Computed values

crystal & case & method & distance between Ni and its nearest neighbor As in the +2 charge state [angstrom] & distance between Ni and its nearest neighbor As in the +1 charge state [angstrom] \\
\hline
zinc-blende indium arsenide & Ni interstitial defect & DD-RSH-CAM & 2.59 & 2.61 \\